## Pb4Br4I3Cl [Cm]
DFT-LDA results
remark: doubtful: it includes the strain energy of another functional's geometry
ΔE$_{mix}$ vs. P21/m PbBrI and P21/m PbBrCl: 18.38 meV atom⁻¹